Simulation summary

Si substituting for Ge (next to 4 Sn) in SnGe2 (P3m1) (1 in 16) was studied in r²SCAN, where its energy of substitution equals 0.21 eV.
Within PET-MAD-S 1.6 (machine-learned potential), AlGa3Sb4 (P-43m, no. 215) is found to have an average volume per atom of 29.1 Å³/atom.